## removal of one neutral fluorine atom from VOF⁺ in vacuum to leave VO⁺
ωB97M-V//ωB97X-D3(BJ) results
remark: not checked against measurements
dissociation energy D_0: 4.11 eV

## TiN (100), bare, reaction [C4H9S]* + Ru(C6H6)(chd) → [C4H9S]Ru(C6H6)* + chd (Ru(C6H6)(chd) = (benzene)(1,3-cyclohexadiene)ruthenium) at a full inhibitor layer of butanethiol (bound by BuSH → C4H9S* + ½ H2; 5.6 per nm²), less one molecule per cell,, surface cell area 1.78 nm²
rev-vdW-DF2//r2SCAN+rVV10 results
remark: not checked against measurements; a higher saddle may lie on the way; from a constrained structure, not a true saddle; the reference layer relaxed to a lower form
apparent activation energy relative to the separated reactants: 3.83 eV
barrier height measured from the adsorbed state: 4.38 eV

## bare MgO(100), O atom (bonded to Mo, and to Mg of the surface; O-Mo 1.71 Å, O-surface Mg 2.18 Å) of intact adsorbed MoO2Cl2, coverage 0.71 per nm²
r2SCAN on r2SCAN+rVV10 geometries results
remark: a bond of the surface opens; less sure, as electrons probably drifted into a level that the hole pulls down
atoms-in-molecules (AIM) charge on O with the core vacancy present and its charge counted: -0.59 e
increase in the adsorbate's Bader electron population with the core hole (an overestimate of the charge transfer): 0.31

## bixbyite In2O3 (space group Ia-3), F on O's site next to interstitial F, in its lowest form at each charge
HSE06 results
remark: the supercell may bias an open shell's anisotropy; it may have changed its form; not checked against measurements
charge transition level ε(+1/0) relative to the VBM at -2% biaxial strain in the (001) plane, most favorable defect orientation: 0.370 eV

## Al(CH3) on Mo(111), supercell area of 1.2 nm²
rev-vdW-DF2 results
surface work function at 5.8 adsorbates/nm²: 3.98 eV
Δq_Bader per adsorbate (mean, negative for electron gain) at 5.8 nm⁻²: 0.39 e
surface work function at 6.7 adsorbates/nm²: 4.23 eV
Δq_Bader per adsorbate (mean, negative for electron gain) at 6.7 nm⁻²: 0.35 e
surface work function at 8.3 adsorbates/nm²: 4.20 eV
surface work function at 10.0 adsorbates/nm²: 4.14 eV

## bare NiSi(010), in the setting Pnma, whose b is the shortest axis, surface Si atom (bonded to 4 Ni, and to Si of the adsorbate; 0.1 Å above the adsorbate-free surface's top heavy atom) beside reacted SiH(NMe2)3 (split into C6H18N3Si (on Si) and H (on Ni)), coverage 0.89 per nm²
r2SCAN+rVV10 results
remark: the thin slab distorts; the surface is metastable, as it has a lower form; other products may be lower
length of the shortest silicon–nickel bond: 2.27 Å
Si-Ni bond length (max): 2.35 Å
silicon–silicon bond length to the adsorbed species: 2.37 Å

## TiO2 anatase, (112)-oriented film under +2% biaxial strain, space group C2/c, axes of the ideal anatase cell with a ≤ b
PBEsol on r2SCAN+rVV10 geometries results
remark: not checked against measurements
mean Z*_aa(Ti): 6.52 e
average Born effective charge of Ti along the b axis: 6.52 e
mean Ti Born charge Z* parallel to the c axis: 5.75 e
mean Z*_aa(O): -3.26 e
average Born effective charge of O along the b axis: -3.26 e
mean O Born charge Z* parallel to the c axis: -2.88 e

## non-crystalline In–Ga–Zn oxide with [In]:[Ga]:[Zn] = 4:2:3, O atom (neighbours Ga at 1.81 Å (which has 4 O), Zn at 1.92 Å (4 O), In at 2.23 Å (5 O); 3.45 Å from the defect) at an O vacancy (charge 0; the missing O was bonded to 2 In and 2 Zn; nearest metals In at 1.7 Å, In at 2.2 Å, Zn at 2.2 Å, Zn at 2.6 Å and In at 3.4 Å)
LAK ΔSCF on r2SCAN geometries results
remark: not checked against measurements; a learned potential made the glass
ΔBE(O 1s) relative to the O mean in the defect-free film: -0.27 eV

## the gas-phase reaction Hf(CF3)(NMe2)3 → Hf(CF3)(NMe2)2 + NMe2
a collision-limit estimate on ωB97M-V//PBE0-D3(BJ) results
remark: not checked against measurements; a species has a lower, rearranged form
upper bound on log10(k∞/s⁻¹) at 200 °C: -25.5
upper bound on log10(k∞/s⁻¹) at 300 °C: -17.5
upper bound on log10(k∞/s⁻¹) at 400 °C: -11.9

## alpha-GeTe (space group No. 160), arsenic at an interstitial site
DD-RSH-CAM results
minimum As–Te interatomic distance in charge state 0: 2.50 Å
minimum As–Te interatomic distance in charge state -1: 2.50 Å

## vacancy left by removing one Si atom from the Si-terminated (100) surface of FeB-type TiSi, unreconstructed surface, lowest-energy termination
RPBE results
remark: not checked against measurements; its lowest form is 2 × Si vacancy plus Si adatom; uses lower magnetic states in which it wasn't relaxed; this ideal face wouldn't be stable in equilibrium
effective formation energy E_f,eff at T = 300 °C, referenced to the stoichiometric bulk: -0.06 eV

## O–Mg pair (neutral atoms, isolated), lowest electronic state found, unrestricted calculation
scalar-relativistic MP2 results
remark: unlike r2SCAN's
net number of unpaired spins at a separation of 0.125 Å: 2

## a-SiO2 with an OH site density of 4.1 sites/nm², bis(ethylcyclopentadienyl)ruthenium adsorbed on a full inhibitor layer of HCOOH (bound by HCOOH + OH* → CHO2* + H2O; 4.1 per nm²), surface cell area 1.45 nm²
transition-state theory on ωB97M-V//r2SCAN+rVV10 results
remark: not checked against measurements; one patch of a glass that a learned potential made; the slab has a lower form; with estimated vibrations
Arrhenius desorption activation energy of the intact molecule at 250 °C: 0.83 eV
log10 of the molecular desorption rate constant in s⁻¹ at 150 °C: 8.3
log10 of the molecular desorption rate constant in s⁻¹ at 250 °C: 10.2
log10 of the molecular desorption rate constant in s⁻¹ at 350 °C: 11.5

## polar o-HfO2 with 3.12% of the cations replaced by Mg and 1.56% of the O sites left vacant as compensation, in-plane cell vectors of the polar phase's (111) plane scaled by +2% biaxial strain, own orientation of lowest energy, one special quasi-random Hf31MgO63 cell
HSE06 on r2SCAN+rVV10 geometries results
remark: not checked against measurements
energy relative to the polar orthorhombic Pca2_1 film: 0.0 meV per formula unit

## Si0.5Ge0.5(100)-(2×1), with one H on each dimer atom, then modified (added HCl: 4.9 per nm²), recoil ejection of GeH2 from the surface, kick along the outward normal to the group GeH2 as a whole, which has 1 Ge-Si and 1 Ge-Ge bonds to the surface and whose Ge lies 3.36 Å below the highest atom, 1.22 nm² cell at 0 K
RPBE on r2SCAN geometries results
remark: not checked against measurements
frozen-fragment dissociation energy for loss of neutral GeH2: 3.50 eV

## the reaction Cu(dmap)2(g) + 4 [AlH(CH3)2]2(g) → CuAl2(s) + 2 Al(dmap)(CH3)2(g) + 4 Al(CH3)3(g) + 4 H2(g), dmap: 1-dimethylamino-2-propoxide
r2SCAN+rVV10//rev-vdW-DF2 results
remark: this method missed its lab check, putting depositions too far uphill
ΔE_elec of reaction: -2.40 eV
ΔG_rxn (200 °C, each gas at 1 bar): -5.82 eV
ΔG_rxn (300 °C, each gas at 1 bar): -6.47 eV
ΔG_rxn (400 °C, each gas at 1 bar): -7.14 eV

## W (110), bare, reaction HfCp(NMe2)3 → Hf(C5H5)(NMe2)2* + NMe2* (HfCp(NMe2)3 = (cyclopentadienyl)tris(dimethylamido)hafnium) at a full inhibitor layer of ethanol (bound by EtOH → C2H5O* + ½ H2; 6.7 per nm²), less one molecule per cell,, surface cell area 1.48 nm²
r2SCAN+rVV10 results
remark: not checked against measurements; a higher saddle may lie on the way; an unconfirmed saddle; the reference layer relaxed to a lower form
apparent activation energy relative to the separated reactants: 2.58 eV
barrier height measured from the adsorbed state: 3.38 eV
ΔE‡ shift of the TS level by the inhibitor (inhibited − uninhibited, best site on each): 5.54 eV

## SiF-NH + OH⁻ reaction (aq, Si–N cleavage, corner site of the Si4(NH)6 cage model of silicon nitride, other corners bearing H), 1 M etchant, 3 more waters treated explicitly, associative channel
LC-ωPBE-D3(BJ)/SMD//B3LYP-D4 results
remark: this method missed its lab check; the change with temperature is unreliable; ωB97M-V's Si-N barriers are far below those from measured etch rates
log10 of the Eyring rate constant per bond (s⁻¹) at 80 °C and 1 M etchant: 2.8

## amorphous indium-gallium oxide (2:1 In:Ga), In atom (bonded to 6 O; to 5 O without the defect; 3.72 Å from the defect) at an O vacancy holding one H (charge +1; as H on metal; the missing O was bonded to 1 In and 2 Ga; nearest metals Ga at 2.1 Å, Ga at 2.5 Å, In at 3.1 Å, Ga at 3.2 Å and Ga at 3.6 Å)
r²SCAN results
remark: such values missed their lab check, which had only other elements; a learned potential made the glass
¹¹⁵In NMR quadrupolar coupling parameter C_Q: -190 MHz
asymmetry parameter of the nuclear quadrupole interaction: 0.44

## SiF3–OSiH3 + H2O (aqueous Si–O cleavage assisted by H2SO4, SiO2 cluster model), associative route in 1 M pre-associated etchant with 3 extra explicit solvent waters
ωB97M-V/SMD//B3LYP-D4 results
remark: this method missed its lab check
ΔE_elec of the reactant complex vs. separated reactants: -29.8 kJ mol⁻¹
electronic energy of the first transition state (Si-O bond formation) relative to the separated reactants: -18.9 kJ mol⁻¹
electronic energy of INT1 (adduct) relative to the isolated reactants: -37.3 kJ mol⁻¹
TS2 electronic energy (H transfer, vs. free reactants): -21.0 kJ mol⁻¹
ΔE_elec of INT2 (adduct) vs. separated reactants: -24.9 kJ mol⁻¹
electronic energy of the third saddle point (H transfer) relative to the separated-reactant limit: -10.7 kJ mol⁻¹

## MeOH adsorbed on hydroxylated wurtzite ZnO(10-10), with 3.0 terminal OH, 3.0 bridging OH and 3.0 H2O per nm², coverage 0.75 per nm², intact
r2SCAN+rVV10 results
energy cost of deforming the surface to its adsorbed geometry: 0.41 eV
distortion energy of the adsorbate, E_dist,ads: 0.06 eV
interaction energy of the deformed adsorbate and surface: -1.19 eV
non-local van der Waals contribution to the adsorption energy: -0.17 eV
change in zero-point energy upon adsorption: 0.05 eV
highest normal-mode wavenumber of the adsorbate in the harmonic approximation: 3104 1/cm

## the gas-phase dissociative electron attachment e⁻ + SiMeBr3 → SiBr3⁻ + CH3
CCSD(T)//ωB97X-D3(BJ) results
remark: not checked against measurements
minimum energy thermochemically required for the reaction at 0 K: 0.73 eV

## gas-phase reaction ZrCl3 → ZrCl2 + Cl
PBE0-D3(BJ) results
remark: not checked against measurements; a ground state's spin is unsure
bond dissociation enthalpy, ΔH_298: 507.2 kJ mol⁻¹
entropy of reaction at 298 K and 1 bar: 133 J/(mol K)

## O-site F dopant in amorphous InGaZnO (In/Ga/Zn = 4/1/1), O site, original bond lengths 1.82 Å (Ga), 2.11 Å (In), 2.17 Å (In), Fermi energy at the CBM, relative to ½F2 and ½O2
DD-PBE0 results
remark: a learned potential made the glass; not checked against measurements; one site in one model
charged-state formation energy (q = +1): -1.00 eV
charged-state formation energy (q = -1): 1.35 eV